Simulation summary

Crystal & Theory & Remark & Thermodynamic threshold (T = 0 K) [eV] \\
\hline
gas-phase dissociative ionization e⁻ + V(NMe2) → V + NMe2⁺ + 2 e⁻ & r2SCAN-D4//ωB97X-D3(BJ) & not checked against measurements; a ground state's spin is unsure; the ion is taken intact, though it has a lower isomer & 12.10 \\